When orpiment (arsenic trisulfide) (P21/c) (on the r2SCAN+rVV10 structure) is calculated with DD-r2SCANH with spin-orbit coupling, the calculated direct band gap is 3.20 eV. In the lab, As2S3 (phase not stated) shows a smallest direct gap of 2.9 eV (single crystal, 10 K, strong direct-transition edge, optical absorption).